First-principles data

| crystal | space group | method | energy of mixing from EuNiZnAl2 and EuPdZnAl2 in the I4mm structure [meV/atom] | Poisson's ratio (Hill average) | longitudinal speed of sound in a polycrystal [km/s] | transverse speed of sound in a polycrystal [km/s] | elastic Debye temperature [K] |
|---|---|---|---|---|---|---|---|
| orthorhombic Al4Zn2PdNiEu2 | Amm2 | r²SCAN | -0.499 | 0.309 | 4.451 | 2.342 | 292.3 |